DFT results

compound, symmetry, system, functional, remark, vacuum work function [eV], experimental value
YP5, P2_1/m, "(001) facet, 5.2 Å thick film", r2SCAN+rVV10, -, 4.76, -
Ti2ZnO, Cmcm, "(001) facet, 8.2 Å thick film", v2-sregTM, -, 3.76, -
Rh2Sb, Pnma, "(100) facet, 11.4 Å thick film", r2SCAN+D3(BJ)-ATM, -, 4.41, -
Y6BSe3S2, C2/m, "(010) surface, 17.6 Å film", DFT (r2SCAN), -, 2.45, -
La2CrAl3, P63/mmc, "(10-10) surface, 14.8 Å film", DFT (PBEsol), -, 2.89, -
WPt3Cu2, P4/mmm, "(101) facet, 10.7 Å thick film", rMS-RPBEl, -, 4.87, -
RhInBi, F-43m, "(110) facet, 11.4 Å thick film", DFT (PBEsol), -, 4.34, -
CrRh8, -, "(100) film, about 8 Å thick ({110} on the underlying cubic axes), with Ir for the outermost Rh", DFT (LDA), -, 4.85, -
YSc5S6, C2/m, "(010) surface, 11.0 Å film", DFT (r2SCAN), -, 2.92, -
TaZn8, I4/mmm, "(100) facet, 12.3 Å thick film", DFT (r2SCAN), -, 4.27, -
Ta5Nb2Ni6, -, "(10-11) surface slab, thickness: approx. 8 Å, indexing: ordered cell", HISS, -, 4.34, -
Pd4Te, P-42_1c, "(110) facet, 3.8 Å thick film", DFT (PBEsol), -, 4.85, -
rutile VO2, P42/mnm, "(100) surface, 9.1 Å film", PBEsol+U, -, 6.06, VO2 (P21/c): work function = 4.81 eV
NbMoRuC, P-6m2, "(11-20) facet, 7.5 Å thick film", rev-vdW-DF2, -, 4.25, -
Ru4NiSi5, C2/m, "(100) facet, 5.9 Å thick film", HISS, -, 4.81, -
Fe2CoPd3, P4/mmm, "(110) surface, 3.7 Å film", vdW-DF-C09, -, 4.62, -
Nb3Ru4Al, P4/mmm, "(110) facet, 8.7 Å thick film", DFT (r2SCAN), -, 4.46, -
Mo2AsS2, P2_1/m, "(110) facet, 11.2 Å thick film", DFT (PBEsol), doubtful: the cell's symmetry or starting geometry may have kept it from a lower structure, 3.84, -
AgCu, P4/mmm, "(110) facet, 8.2 Å thick film", hybrid DFT (HSE06), -, 4.23, -
Zr5In, Cmmm, "(010) facet, 6.8 Å thick film", DFT (LDA), -, 4.22, -
ZrFe4Si2, P4_2/mnm, "(001) facet, 9.2 Å thick film", DFT (r2SCAN), -, 4.53, -
NbCoCuIn, F-43m, "(110) facet, 10.8 Å thick film", DFT (r2SCAN), -, 4.50, -
IrCo2Pt, R-3m, "(11-20) facet, 13.2 Å thick film", DFT (PBEsol), -, 4.84, -
ordered Mg0.5Zn0.5Hf2, P4/mmm, "(101) facet, 12.2 Å thick film", DFT (PBEsol), -, 3.44, -
CaScPt2Ga2, P-3m1, "(11-20) surface, 4.4 Å film", DFT (r2SCAN), -, 3.96, -
GdPdSb2, P4/nmm, "(100) surface, 8.8 Å film", hybrid DFT (HSE06), -, 3.95, -
CoNiSi, Pnma, "(110) surface, 7.3 Å film", hybrid DFT (HSE06), doubtful, 4.59, -
Hf2Au3Cu, -, "(110) film, about 7 Å thick", BEEF-vdW, -, 4.56, -
GeSi3C3Sn, Amm2, "(010) facet, 10.3 Å thick film", HISS, doubtful, 5.03, -
MgYAuAg, -, "(110) surface slab, approximately 7 Å thick, with Cu on the outermost Ag sites", DFT (PBEsol), -, 3.29, -
Fe2Pd5, C2/c, "(001) surface, 7.0 Å film", DFT (r2SCAN), -, 4.60, -
NbFe4Pt5, P4/mmm, "(101) surface, 10.8 Å film", hybrid DFT (HSE06), -, 4.48, -